Simulation summary

SnGeS₃Se (P1) by r2SCAN -> mean electron mass 0.38 m_e